Simulation summary

Crystal, Symmetry, Functional, Result
rhombohedral C2 Mg1 O6 Pb1, "R3̄, no. 148", r2SCAN shifted to the HSE06 gap, photon energy hν at the 1 per micron onset of direct absorption 5.95 eV; calculated absorption onset relative to the band gap 0.17 eV; photon energy hν at the 10 per micron onset of direct absorption 5.97 eV; α_direct at λ = 589 nm 0.00 per μm; limiting efficiency of a 0.5-micrometre-thick solar cell based on the direct absorption spectrum 0.0 %
rhombohedral SrUO₄ (strontium uranate), "R3̄m, no. 166", hybrid DFT (HSE06), calculated VBM–CBM gap 3.55 eV
NaLaTeS, R-3m, r2SCAN + SOC, valence-band spin splitting 0.00 meV; spin-splitting coefficient αVB 0.00 eV Å; conduction-band spin splitting 0.00 meV; conduction-band spin-splitting constant α 0.00 eV Å
La2AgZn3Al4, P-4m2, DFT (r2SCAN), DOS at EF 0.34 per eV per atom